DFT results

Compound, Space group, Case, Method, Remark, Result
hexagonal osmium, P63/mmc, "free-standing 0.96 nm diameter [2-1-10] nanowire, 14 atoms per repeat, 300 K, current along the wire", RPBE on rescaled r2SCAN geometries, not checked against measurements; functionals differ widely on its moments, "ballistic conductance 15.7 G₀; ballistic conductance per unit area 1.66 ×10¹⁵ S/m²; ratio of ballistic conductance per cross-sectional area to that of the bulk 1.42; relative conductivity σ/σ_bulk (constant-τ approximation, same τ for both) 0.846"
cubic iridium, Fm-3m, "free-standing 1.68 nm diameter [100] nanowire, 60 atoms per repeat, 300 K, current along the wire", RPBE on rescaled r2SCAN geometries, not checked against measurements; the k-mesh may miscount a channel, ballistic conductance at E − EF = -0.2 eV 25.2 G₀; ballistic conductance at E − EF = -0.1 eV 31.8 G₀; ballistic conductance at E − EF = +0.1 eV 28.0 G₀; ballistic conductance at E − EF = +0.2 eV 31.4 G₀
tetragonal tantalum monophosphide, I41md, "free-standing 0.77 nm diameter [110] nanowire, 14 atoms per repeat, as Ta7P7, 300 K, current along the wire", PBEsol + non-self-consistent spin-orbit coupling on rescaled r2SCAN geometries, not checked against measurements; partly reconstructed from the ideal cut, "ballistic conductance 2.39 G₀; ballistic conductance per unit area 0.400 ×10¹⁵ S/m²; ratio of ballistic conductance per cross-sectional area to that of the bulk 10.5; relative conductivity σ/σ_bulk (constant-τ approximation, same τ for both) 7.72"
cubic platinum, Fm-3m, "free-standing 0.44 nm diameter [111] nanowire, 7 atoms per repeat, 300 K, current along the wire", r2SCAN on rescaled PBEsol geometries, not checked against measurements; very sensitive to the Fermi level, ballistic conductance at E − EF = -0.2 eV 2.93 G₀; ballistic conductance at E − EF = -0.1 eV 2.82 G₀; ballistic conductance at E − EF = +0.1 eV 1.70 G₀; ballistic conductance at E − EF = +0.2 eV 1.57 G₀
cubic PtAl, P213, "free-standing 0.61 nm diameter [110] nanowire, 14 atoms per repeat, as Al7Pt7, 300 K, current along the wire", r²SCAN, not checked against measurements; partly reconstructed from the ideal cut, "ballistic conductance 2.36 G₀; ballistic conductance per unit area 0.621 ×10¹⁵ S/m²; ratio of ballistic conductance per cross-sectional area to that of the bulk 3.17; relative conductivity σ/σ_bulk (constant-τ approximation, same τ for both) 2.87"
orthorhombic iridium monosilicide, Pnma, "free-standing 0.42 nm diameter [001] nanowire, 6 atoms per repeat, as Ir3Si3, 300 K, current along the wire", PBEsol on rescaled r2SCAN geometries, not checked against measurements; partly reconstructed from the ideal cut, ballistic conductance at E − EF = -0.2 eV 0.540 G₀; ballistic conductance at E − EF = -0.1 eV 0.550 G₀; ballistic conductance at E − EF = +0.1 eV 0.511 G₀; ballistic conductance at E − EF = +0.2 eV 0.362 G₀
W, Im-3m, "free-standing 1.28 nm diameter [110] nanowire, 36 atoms per repeat, 300 K, current along the wire", r²SCAN, "not checked against measurements; magnetic here, unlike the bulk, perhaps spuriously; the k-mesh may miscount a channel", "ballistic conductance 7.33 G₀; ballistic conductance per unit area 0.443 ×10¹⁵ S/m²; ratio of ballistic conductance per cross-sectional area to that of the bulk 0.560; relative conductivity σ/σ_bulk (constant-τ approximation, same τ for both) 0.133; percentage of ballistic conductance carried by majority-spin electrons 50 %"
cubic IrAl, Pm-3m, "free-standing 1.56 nm diameter [111] nanowire, 74 atoms per repeat, as Al37Ir37, 300 K, current along the wire", r²SCAN, not checked against measurements; the k-mesh may miscount a channel, "ballistic conductance 9.55 G₀; ballistic conductance per unit area 0.387 ×10¹⁵ S/m²; ratio of ballistic conductance per cross-sectional area to that of the bulk 1.26; relative conductivity σ/σ_bulk (constant-τ approximation, same τ for both) 0.530"
RhSi, Pnma, "free-standing 0.58 nm diameter [010] nanowire, 6 atoms per repeat, as Rh3Si3, 300 K, current along the wire", r²SCAN, not checked against measurements, ballistic conductance at E − EF = -0.2 eV 2.02 G₀; ballistic conductance at E − EF = -0.1 eV 2.00 G₀; ballistic conductance at E − EF = +0.1 eV 1.60 G₀; ballistic conductance at E − EF = +0.2 eV 1.75 G₀
CuAl2, I4/mcm, "free-standing 0.62 nm diameter [110] nanowire, 18 atoms per repeat, as Al12Cu6, 300 K, current along the wire", PBEsol on rescaled r2SCAN geometries, "not checked against measurements; run without spin, though it may be magnetic", "ballistic conductance 5.43 G₀; ballistic conductance per unit area 1.37 ×10¹⁵ S/m²; ratio of ballistic conductance per cross-sectional area to that of the bulk 1.53; relative conductivity σ/σ_bulk (constant-τ approximation, same τ for both) 1.22"
cubic gold, Fm-3m, "free-standing 1.33 nm diameter [110] nanowire, 23 atoms per repeat, 300 K, current along the wire", r²SCAN, not checked against measurements, "ballistic conductance 16.9 G₀; ballistic conductance per unit area 0.944 ×10¹⁵ S/m²; ratio of ballistic conductance per cross-sectional area to that of the bulk 1.05; relative conductivity σ/σ_bulk (constant-τ approximation, same τ for both) 1.02"
tetragonal tantalum monoarsenide, I41md, "free-standing 0.44 nm diameter [100] nanowire, 3 atoms per repeat, as TaAs2, 300 K, current along the wire", RPBE on rescaled r2SCAN geometries, not checked against measurements; the relaxation wasn't fully converged, ballistic conductance at E − EF = -0.2 eV 2.79 G₀; ballistic conductance at E − EF = -0.1 eV 2.12 G₀; ballistic conductance at E − EF = +0.1 eV 0.866 G₀; ballistic conductance at E − EF = +0.2 eV 0.592 G₀
cubic niobium metal, Im-3m, "free-standing 0.65 nm diameter [100] nanowire, 6 atoms per repeat, 300 K, current along the wire", r²SCAN, "not checked against measurements; magnetic here, unlike the bulk, perhaps spuriously; functionals differ widely on its moments; its moments gain little, and may vanish with more k-points", ballistic conductance at E − EF = -0.2 eV 7.38 G₀; ballistic conductance at E − EF = -0.1 eV 7.60 G₀; ballistic conductance at E − EF = +0.1 eV 6.08 G₀; ballistic conductance at E − EF = +0.2 eV 7.73 G₀
PtSi, Pnma, "free-standing 0.62 nm diameter [001] nanowire, 12 atoms per repeat, as Pt6Si6, 300 K, current along the wire", PBEsol + non-self-consistent spin-orbit coupling on rescaled r2SCAN geometries, not checked against measurements; partly reconstructed from the ideal cut, ballistic conductance at E − EF = -0.2 eV 1.19 G₀; ballistic conductance at E − EF = -0.1 eV 0.809 G₀; ballistic conductance at E − EF = +0.1 eV 0.870 G₀; ballistic conductance at E − EF = +0.2 eV 1.25 G₀
Al3Sc, Pm-3m, "free-standing 1.3 nm diameter [100] nanowire, 32 atoms per repeat, as Al24Sc8, 300 K, current along the wire", RPBE on rescaled r2SCAN geometries, not checked against measurements, "ballistic conductance 5.93 G₀; ballistic conductance per unit area 0.336 ×10¹⁵ S/m²; ratio of ballistic conductance per cross-sectional area to that of the bulk 0.585; relative conductivity σ/σ_bulk (constant-τ approximation, same τ for both) 0.292"
cubic aluminium, Fm-3m, "free-standing 2.35 nm diameter [100] nanowire, 109 atoms per repeat, 300 K, current along the wire", RPBE on rescaled r2SCAN geometries, not checked against measurements; the k-mesh may miscount a channel, "ballistic conductance 62.4 G₀; ballistic conductance per unit area 1.08 ×10¹⁵ S/m²; ratio of ballistic conductance per cross-sectional area to that of the bulk 0.704; relative conductivity σ/σ_bulk (constant-τ approximation, same τ for both) 0.530"
cubic nickel monoaluminide, Pm-3m, "free-standing 0.56 nm diameter [100] nanowire, 6 atoms per repeat, as Al3Ni3, 300 K, current along the wire", r²SCAN, "not checked against measurements; magnetic here, unlike the bulk, perhaps spuriously; functionals differ widely on its moments; its moments gain little, and may vanish with more k-points", "ballistic conductance 3.51 G₀; ballistic conductance per unit area 1.11 ×10¹⁵ S/m²; ratio of ballistic conductance per cross-sectional area to that of the bulk 1.12; relative conductivity σ/σ_bulk (constant-τ approximation, same τ for both) 0.703; percentage of ballistic conductance carried by majority-spin electrons 71 %"
hexagonal niobium disilicide, P6222, "free-standing 0.48 nm diameter [2-1-10] nanowire, 6 atoms per repeat, as Nb2Si4, 300 K, current along the wire", PBEsol + non-self-consistent spin-orbit coupling on rescaled r2SCAN geometries, "not checked against measurements; partly reconstructed from the ideal cut; gapped, so only thermal carriers conduct and the value is very unsure", "ballistic conductance 0.212 G₀; ballistic conductance per unit area 0.0906 ×10¹⁵ S/m²; ratio of ballistic conductance per cross-sectional area to that of the bulk 0.251; relative conductivity σ/σ_bulk (constant-τ approximation, same τ for both) 0.178"
orthorhombic nickel monosilicide, Pnma, "free-standing 1.26 nm diameter [001] nanowire, 58 atoms per repeat, as Ni29Si29, 300 K, current along the wire", PBEsol on rescaled r2SCAN geometries, not checked against measurements; partly reconstructed from the ideal cut, ballistic conductance at E − EF = -0.2 eV 3.69 G₀; ballistic conductance at E − EF = -0.1 eV 4.55 G₀; ballistic conductance at E − EF = +0.1 eV 5.82 G₀; ballistic conductance at E − EF = +0.2 eV 5.05 G₀
CoAl, Pm-3m, "free-standing 0.42 nm diameter [111] nanowire, 6 atoms per repeat, as Al3Co3, 300 K, current along the wire", GGA-PBEsol, not checked against measurements, "ballistic conductance 3.47 G₀; ballistic conductance per unit area 1.95 ×10¹⁵ S/m²; ratio of ballistic conductance per cross-sectional area to that of the bulk 4.44; relative conductivity σ/σ_bulk (constant-τ approximation, same τ for both) 4.62; percentage of ballistic conductance carried by majority-spin electrons 43 %"
cubic copper, Fm-3m, "free-standing 0.48 nm diameter [110] nanowire, 4 atoms per repeat, 300 K, current along the wire", PBEsol on rescaled r2SCAN geometries, not checked against measurements, "ballistic conductance 3.00 G₀; ballistic conductance per unit area 1.29 ×10¹⁵ S/m²; ratio of ballistic conductance per cross-sectional area to that of the bulk 1.09; relative conductivity σ/σ_bulk (constant-τ approximation, same τ for both) 1.12"
hexagonal tungsten monocarbide, P-6m2, "free-standing 0.43 nm diameter [2-1-10] nanowire, 4 atoms per repeat, as W2C2, 300 K, current along the wire", RPBE on rescaled r2SCAN geometries, not checked against measurements; partly reconstructed from the ideal cut, ballistic conductance at E − EF = -0.2 eV 2.00 G₀; ballistic conductance at E − EF = -0.1 eV 2.60 G₀; ballistic conductance at E − EF = +0.1 eV 3.00 G₀; ballistic conductance at E − EF = +0.2 eV 2.99 G₀
TiN, Fm-3m, "free-standing 0.94 nm diameter [111] nanowire, 54 atoms per repeat, as Ti27N27, 300 K, current along the wire", r²SCAN, "not checked against measurements; magnetic here, unlike the bulk, perhaps spuriously; functionals differ widely on its moments; the k-mesh may miscount a channel", "ballistic conductance 1.78 G₀; ballistic conductance per unit area 0.197 ×10¹⁵ S/m²; ratio of ballistic conductance per cross-sectional area to that of the bulk 0.149; relative conductivity σ/σ_bulk (constant-τ approximation, same τ for both) 0.0391; percentage of ballistic conductance carried by majority-spin electrons 51 %"
tetragonal titanium trialuminide, I4/mmm, "free-standing 0.46 nm diameter [100] nanowire, D022 structure, 4 atoms per repeat, as Al3Ti, 300 K, current along the wire", RPBE on rescaled r2SCAN geometries, not checked against measurements; functionals differ widely on its moments, ballistic conductance at E − EF = -0.2 eV 2.15 G₀; ballistic conductance at E − EF = -0.1 eV 1.82 G₀; ballistic conductance at E − EF = +0.1 eV 1.46 G₀; ballistic conductance at E − EF = +0.2 eV 2.07 G₀